Computed values

La4Li4SiGe3 [C2], on the lattice of La4Zn4SiGe3 by HSE12 -> calculated energy gap 0.00 eV